Calculated properties

Pb2HfZrO6 (P4/mmm) by DFT-LDA (remark: doubtful) => harmonic average of the effective mass of holes over crystal directions 0.444 m_e